Within r²SCAN on HSE06 geometries, O on N's site next to P on Si's site in beta-Si3N4 (P63/m) (charge +1, spin 1/2, on the N site with 3 Si at a mean 1.73 Å, about Cs symmetry, nucleus: O with 2 Si at 1.65 Å, part of the defect, 3.04 Å from the atom with the most spin) (remark: this charge is never the stable one) is found to have an e²qQ/h for ¹⁷O of -5.37 MHz and a N↑ − N↓ in the atom's Voronoi cell of -0.001 electrons.